Computed values

compound  system  method  remark  result
Ta-doped 2H-MoS$_2$ (P63/mmc) with 3.12% of Mo sites substituted (5.8×10²⁰ cm⁻³)  non-SOC calculation, bulk layered phase, ordered array of charge-neutral dopants, undoped lattice constants from r2SCAN+rVV10  LAK on r2SCAN+rVV10 geometries  not checked against measurements  E$_V$ − E$_F$ 0.296 eV; Fermi level position below the conduction band minimum 1.338 eV
F-43m GaSb containing 2.7×10²⁰ cm⁻³ of Cd_Ga defects (1.56% of Ga sites)  regular array of uncharged dopant atoms, r2SCAN+rVV10-optimized cell of the undoped host, spin-orbit effects omitted  r²SCAN  not checked against measurements  hole Fermi energy (E$_v$ − E$_F$) with the acceptors replaced by host atoms and their holes compensated by jellium 0.163 eV
V-substituted SiGe (F-43m, 1.56% V occupancy on the Ge site, 3.7×10²⁰ cm⁻³)  long-range-ordered alloy, regularly spaced neutral dopants, constrained to the pristine r2SCAN cell, no SO coupling  TASK on r2SCAN geometries  not checked against measurements  E$_V$ − E$_F$ 0.155 eV; Fermi level position below the conduction band minimum 1.316 eV
R3m γ-InSe with 3.12% P_Se (P concentration 5.3×10²⁰ cm⁻³)  no SOC, bulk layered, periodic neutral dopants at the undoped r2SCAN+rVV10 lattice constants, 3m site beside 3 In, lower half of the layer in z  TASK on r2SCAN+rVV10 geometries  not checked against measurements; another form is close in energy, and other methods may prefer it  hole Fermi energy (E$_v$ − E$_F$) with the acceptors replaced by host atoms and their holes compensated by jellium 0.324 eV